| Crystal | System | Theory | Remark | A(¹¹⁹Sn) principal value (smallest in magnitude) [MHz] | Principal ¹¹⁹Sn hyperfine coupling constant of intermediate magnitude [MHz] | Largest-magnitude ¹¹⁹Sn A-tensor principal component [MHz] |
|---|---|---|---|---|---|---|
| tetragonal rutile tin(IV) oxide | complex of Nb at the Sn position and Ga at the Sn position (Nb_Sn–Ga_Sn), charge +1, spin 1/2, about Cs symmetry, nucleus: Sn with 6 O at 2.02 to 2.21 Å, 2.21 Å from the atom with the most spin, mean of 2 alike | HSE06 hybrid DFT | the isotropic part lacks core polarization | 96.4 | 101 | 115 |